[PET-MAD, harmonic (on a structure that the potential relaxed and DFT didn't)] SiHIF2 [P21]: lowest zone-center optical phonon frequency (MLIP, imaginary shown as negative) = 26 cm-1, maximum phonon frequency at Γ from a machine-learned interatomic potential (no NAC) = 2323 cm-1, lowest phonon frequency at cell-doubling wavevectors from a machine-learning potential (negative if imaginary) = -18 cm-1, MLIP minimum phonon frequency ω_min (negative if imaginary, otherwise 0) = -18 cm-1, highest phonon frequency from a machine-learned interatomic potential = 2324 cm-1
[a learned potential, harmonic, on a structure that the potential relaxed and DFT didn't] KLi4Br5 [P21]: lowest zone-center optical phonon frequency (MLIP, imaginary shown as negative) = 28 cm-1, maximum phonon frequency at Γ from a machine-learned interatomic potential (no NAC) = 391 cm-1, lowest phonon frequency at cell-doubling wavevectors from a machine-learning potential (negative if imaginary) = -13 cm-1, MLIP minimum phonon frequency ω_min (negative if imaginary, otherwise 0) = -13 cm-1, highest phonon frequency from a machine-learned interatomic potential = 402 cm-1
[a learned potential, harmonic, on a structure that the potential relaxed and DFT didn't] Li2CdSiS4 [Pmn21]: lowest zone-center optical phonon frequency (MLIP, imaginary shown as negative) = 53 cm-1, maximum phonon frequency at Γ from a machine-learned interatomic potential (no NAC) = 557 cm-1, lowest phonon frequency at cell-doubling wavevectors from a machine-learning potential (negative if imaginary) = 36 cm-1, MLIP minimum phonon frequency ω_min (negative if imaginary, otherwise 0) = 0 cm-1, highest phonon frequency from a machine-learned interatomic potential = 583 cm-1, average phonon frequency from a machine-learning interatomic potential = 279 cm-1
[PET-OMat, harmonic (on a structure that the potential relaxed and DFT didn't)] RbCrHfF7 [Amm2], element: Cr: lowest zone-center optical phonon frequency (MLIP, imaginary shown as negative) = 9 cm-1, maximum phonon frequency at Γ from a machine-learned interatomic potential (no NAC) = 632 cm-1, lowest phonon frequency at cell-doubling wavevectors from a machine-learning potential (negative if imaginary) = 6 cm-1, MLIP minimum phonon frequency ω_min (negative if imaginary, otherwise 0) = 0 cm-1, highest phonon frequency from a machine-learned interatomic potential = 632 cm-1, average phonon frequency from a machine-learning interatomic potential = 237 cm-1
[a learned potential, harmonic, on a structure that the potential relaxed and DFT didn't] Mg3CdS4 [Pmn21]: lowest zone-center optical phonon frequency (MLIP, imaginary shown as negative) = 56 cm-1, maximum phonon frequency at Γ from a machine-learned interatomic potential (no NAC) = 366 cm-1, lowest phonon frequency at cell-doubling wavevectors from a machine-learning potential (negative if imaginary) = 48 cm-1, MLIP minimum phonon frequency ω_min (negative if imaginary, otherwise 0) = 0 cm-1, highest phonon frequency from a machine-learned interatomic potential = 431 cm-1, average phonon frequency from a machine-learning interatomic potential = 235 cm-1
[a learned potential, harmonic, on a structure that the potential relaxed and DFT didn't] Sm7Tl6Si2 [Cmmm]: lowest zone-center optical phonon frequency (MLIP, imaginary shown as negative) = 24 cm-1, maximum phonon frequency at Γ from a machine-learned interatomic potential (no NAC) = 450 cm-1, lowest phonon frequency at cell-doubling wavevectors from a machine-learning potential (negative if imaginary) = -6 cm-1, MLIP minimum phonon frequency ω_min (negative if imaginary, otherwise 0) = -6 cm-1, highest phonon frequency from a machine-learned interatomic potential = 453 cm-1
[a learned potential, harmonic, on a structure that the potential relaxed and DFT didn't] Ti3N4 [C2/m]: lowest zone-center optical phonon frequency (MLIP, imaginary shown as negative) = 136 cm-1, maximum phonon frequency at Γ from a machine-learned interatomic potential (no NAC) = 790 cm-1, lowest phonon frequency at cell-doubling wavevectors from a machine-learning potential (negative if imaginary) = 89 cm-1, MLIP minimum phonon frequency ω_min (negative if imaginary, otherwise 0) = 0 cm-1, highest phonon frequency from a machine-learned interatomic potential = 825 cm-1, average phonon frequency from a machine-learning interatomic potential = 424 cm-1
[a learned potential, harmonic, on a structure that the potential relaxed and DFT didn't] Ho5O5Br3Cl2 [P4/n]: lowest zone-center optical phonon frequency (MLIP, imaginary shown as negative) = 6 cm-1, maximum phonon frequency at Γ from a machine-learned interatomic potential (no NAC) = 606 cm-1, lowest phonon frequency at cell-doubling wavevectors from a machine-learning potential (negative if imaginary) = 4 cm-1, MLIP minimum phonon frequency ω_min (negative if imaginary, otherwise 0) = 0 cm-1, highest phonon frequency from a machine-learned interatomic potential = 635 cm-1, average phonon frequency from a machine-learning interatomic potential = 239 cm-1
[PET-OMat, harmonic, on a structure that the potential relaxed and DFT didn't] Cu2RhO3 [C2/m]: lowest zone-center optical phonon frequency (MLIP, imaginary shown as negative) = 57 cm-1, maximum phonon frequency at Γ from a machine-learned interatomic potential (no NAC) = 662 cm-1, lowest phonon frequency at cell-doubling wavevectors from a machine-learning potential (negative if imaginary) = -40 cm-1, MLIP minimum phonon frequency ω_min (negative if imaginary, otherwise 0) = -40 cm-1, highest phonon frequency from a machine-learned interatomic potential = 668 cm-1
[a learned potential, harmonic, on a structure that the potential relaxed and DFT didn't] SrTcRhSi2 [P4/nmm]: lowest zone-center optical phonon frequency (MLIP, imaginary shown as negative) = 93 cm-1, maximum phonon frequency at Γ from a machine-learned interatomic potential (no NAC) = 386 cm-1, lowest phonon frequency at cell-doubling wavevectors from a machine-learning potential (negative if imaginary) = 52 cm-1, MLIP minimum phonon frequency ω_min (negative if imaginary, otherwise 0) = 0 cm-1, highest phonon frequency from a machine-learned interatomic potential = 386 cm-1, average phonon frequency from a machine-learning interatomic potential = 218 cm-1
[a learned potential, harmonic, on a structure that the potential relaxed and DFT didn't] Mo3O8Cl2 [P1]: lowest zone-center optical phonon frequency (MLIP, imaginary shown as negative) = 34 cm-1, maximum phonon frequency at Γ from a machine-learned interatomic potential (no NAC) = 1026 cm-1, lowest phonon frequency at cell-doubling wavevectors from a machine-learning potential (negative if imaginary) = -88 cm-1, MLIP minimum phonon frequency ω_min (negative if imaginary, otherwise 0) = -88 cm-1, highest phonon frequency from a machine-learned interatomic potential = 1036 cm-1
[a learned potential, harmonic, on a structure that the potential relaxed and DFT didn't] Rb2Ag2ZrS4 [C222], element: Rb: lowest zone-center optical phonon frequency (MLIP, imaginary shown as negative) = 32 cm-1, maximum phonon frequency at Γ from a machine-learned interatomic potential (no NAC) = 378 cm-1, lowest phonon frequency at cell-doubling wavevectors from a machine-learning potential (negative if imaginary) = 22 cm-1, MLIP minimum phonon frequency ω_min (negative if imaginary, otherwise 0) = 0 cm-1, highest phonon frequency from a machine-learned interatomic potential = 401 cm-1, average phonon frequency from a machine-learning interatomic potential = 157 cm-1
[a learned potential, harmonic, on a structure that the potential relaxed and DFT didn't] RbLiAl2Se4 [Ima2]: lowest zone-center optical phonon frequency (MLIP, imaginary shown as negative) = 29 cm-1, maximum phonon frequency at Γ from a machine-learned interatomic potential (no NAC) = 467 cm-1, lowest phonon frequency at cell-doubling wavevectors from a machine-learning potential (negative if imaginary) = 16 cm-1, MLIP minimum phonon frequency ω_min (negative if imaginary, otherwise 0) = 0 cm-1, highest phonon frequency from a machine-learned interatomic potential = 468 cm-1, average phonon frequency from a machine-learning interatomic potential = 197 cm-1
[PET-MAD, harmonic (on a structure that the potential relaxed and DFT didn't)] YNbN2I2 [P2/c]: lowest zone-center optical phonon frequency (MLIP, imaginary shown as negative) = 26 cm-1, maximum phonon frequency at Γ from a machine-learned interatomic potential (no NAC) = 751 cm-1, lowest phonon frequency at cell-doubling wavevectors from a machine-learning potential (negative if imaginary) = -25 cm-1, MLIP minimum phonon frequency ω_min (negative if imaginary, otherwise 0) = -25 cm-1, highest phonon frequency from a machine-learned interatomic potential = 755 cm-1
[a learned potential, harmonic, on a structure that the potential relaxed and DFT didn't] K2FeO3 [C2/c], element: K: lowest zone-center optical phonon frequency (MLIP, imaginary shown as negative) = -19 cm-1, maximum phonon frequency at Γ from a machine-learned interatomic potential (no NAC) = 702 cm-1, lowest phonon frequency at cell-doubling wavevectors from a machine-learning potential (negative if imaginary) = -80 cm-1, MLIP minimum phonon frequency ω_min (negative if imaginary, otherwise 0) = -80 cm-1, highest phonon frequency from a machine-learned interatomic potential = 707 cm-1
[PET-MAD, harmonic (on a structure that the potential relaxed and DFT didn't)] TlSr2PoO6 [P21/c]: lowest zone-center optical phonon frequency (MLIP, imaginary shown as negative) = 38 cm-1, maximum phonon frequency at Γ from a machine-learned interatomic potential (no NAC) = 584 cm-1, lowest phonon frequency at cell-doubling wavevectors from a machine-learning potential (negative if imaginary) = 45 cm-1, MLIP minimum phonon frequency ω_min (negative if imaginary, otherwise 0) = 0 cm-1, highest phonon frequency from a machine-learned interatomic potential = 587 cm-1, average phonon frequency from a machine-learning interatomic potential = 244 cm-1
[PET-MAD, harmonic (on a structure that the potential relaxed and DFT didn't)] MgSn(OH)6 [R3]: lowest zone-center optical phonon frequency (MLIP, imaginary shown as negative) = -110 cm-1, maximum phonon frequency at Γ from a machine-learned interatomic potential (no NAC) = 3668 cm-1, lowest phonon frequency at cell-doubling wavevectors from a machine-learning potential (negative if imaginary) = -50 cm-1, MLIP minimum phonon frequency ω_min (negative if imaginary, otherwise 0) = -110 cm-1, highest phonon frequency from a machine-learned interatomic potential = 3677 cm-1
[a learned potential, harmonic, on a structure that the potential relaxed and DFT didn't] NdTaO4 [Cmc21]: lowest zone-center optical phonon frequency (MLIP, imaginary shown as negative) = 62 cm-1, maximum phonon frequency at Γ from a machine-learned interatomic potential (no NAC) = 840 cm-1, lowest phonon frequency at cell-doubling wavevectors from a machine-learning potential (negative if imaginary) = -62 cm-1, MLIP minimum phonon frequency ω_min (negative if imaginary, otherwise 0) = -65 cm-1, highest phonon frequency from a machine-learned interatomic potential = 929 cm-1
[a learned potential, harmonic, on a structure that the potential relaxed and DFT didn't] NaNbV2O8 [C2/m]: lowest zone-center optical phonon frequency (MLIP, imaginary shown as negative) = 105 cm-1, maximum phonon frequency at Γ from a machine-learned interatomic potential (no NAC) = 1019 cm-1, lowest phonon frequency at cell-doubling wavevectors from a machine-learning potential (negative if imaginary) = 36 cm-1, MLIP minimum phonon frequency ω_min (negative if imaginary, otherwise 0) = 0 cm-1, highest phonon frequency from a machine-learned interatomic potential = 1047 cm-1, average phonon frequency from a machine-learning interatomic potential = 378 cm-1
[a learned potential, harmonic, on a structure that the potential relaxed and DFT didn't] La(SeO4)Br [C2/m]: lowest zone-center optical phonon frequency (MLIP, imaginary shown as negative) = 40 cm-1, maximum phonon frequency at Γ from a machine-learned interatomic potential (no NAC) = 961 cm-1, lowest phonon frequency at cell-doubling wavevectors from a machine-learning potential (negative if imaginary) = 14 cm-1, MLIP minimum phonon frequency ω_min (negative if imaginary, otherwise 0) = -12 cm-1, highest phonon frequency from a machine-learned interatomic potential = 1009 cm-1
[a learned potential, harmonic, on a structure that the potential relaxed and DFT didn't] Li2Pt(OH)6 [P-31m]: lowest zone-center optical phonon frequency (MLIP, imaginary shown as negative) = -370 cm-1, maximum phonon frequency at Γ from a machine-learned interatomic potential (no NAC) = 3783 cm-1, lowest phonon frequency at cell-doubling wavevectors from a machine-learning potential (negative if imaginary) = -410 cm-1, MLIP minimum phonon frequency ω_min (negative if imaginary, otherwise 0) = -423 cm-1, highest phonon frequency from a machine-learned interatomic potential = 3809 cm-1
[a learned potential, harmonic, on a structure that the potential relaxed and DFT didn't] GdBO3 [P21/m]: lowest zone-center optical phonon frequency (MLIP, imaginary shown as negative) = -84 cm-1, maximum phonon frequency at Γ from a machine-learned interatomic potential (no NAC) = 1314 cm-1, lowest phonon frequency at cell-doubling wavevectors from a machine-learning potential (negative if imaginary) = -111 cm-1, MLIP minimum phonon frequency ω_min (negative if imaginary, otherwise 0) = -111 cm-1, highest phonon frequency from a machine-learned interatomic potential = 1401 cm-1
[a learned potential, harmonic, on a structure that the potential relaxed and DFT didn't] CsGaGeTe4 [I-4]: lowest zone-center optical phonon frequency (MLIP, imaginary shown as negative) = -15 cm-1, maximum phonon frequency at Γ from a machine-learned interatomic potential (no NAC) = 258 cm-1, lowest phonon frequency at cell-doubling wavevectors from a machine-learning potential (negative if imaginary) = -14 cm-1, MLIP minimum phonon frequency ω_min (negative if imaginary, otherwise 0) = -15 cm-1, highest phonon frequency from a machine-learned interatomic potential = 263 cm-1
[PET-OMat, harmonic (on a structure that the potential relaxed and DFT didn't)] Ba2TaMoO6 [Fm-3m], element: Mo: lowest zone-center optical phonon frequency (MLIP, imaginary shown as negative) = 92 cm-1, maximum phonon frequency at Γ from a machine-learned interatomic potential (no NAC) = 798 cm-1, lowest phonon frequency at cell-doubling wavevectors from a machine-learning potential (negative if imaginary) = 79 cm-1, MLIP minimum phonon frequency ω_min (negative if imaginary, otherwise 0) = 0 cm-1, highest phonon frequency from a machine-learned interatomic potential = 805 cm-1, average phonon frequency from a machine-learning interatomic potential = 291 cm-1
[PET-OMat, harmonic (on a structure that the potential relaxed and DFT didn't)] Eu(OH)2I [P21/m]: lowest zone-center optical phonon frequency (MLIP, imaginary shown as negative) = 40 cm-1, maximum phonon frequency at Γ from a machine-learned interatomic potential (no NAC) = 3579 cm-1, lowest phonon frequency at cell-doubling wavevectors from a machine-learning potential (negative if imaginary) = -105 cm-1, MLIP minimum phonon frequency ω_min (negative if imaginary, otherwise 0) = -105 cm-1, highest phonon frequency from a machine-learned interatomic potential = 3581 cm-1